TiAl [P4/mmm, No. 123], L1_0, uniaxial tensile stress along [101] with the remaining stress components relaxed to zero
functional: DFT (r2SCAN)
remark: run without spin, though a magnetic state lies lower at the highest stress
volume change at 1% tensile strain: 0.6 %
volume change at 2.5% tensile strain: 1.4 %
volume change at 5% tensile strain: 2.5 %
volume change at 7.5% tensile strain: 3.6 %
volume change at 10% tensile strain: 4.6 %
volume change at 12.5% tensile strain: 5.3 %

the reaction IrCl3* → IrCl2* + Cl* on Ir(111) precovered with 7.8 Si per nm², 1.03 nm² cell
functional: harmonic transition-state theory on r2SCAN+rVV10//rev-vdW-DF2
remark: the same calculation in rev-vdW-DF2 missed its lab check on clean surfaces' barriers; the surface itself rearranges; may be too fast, as any rise to the separated fragments isn't counted
log10 of the reaction probability per gas-surface collision at 300 °C: 0.0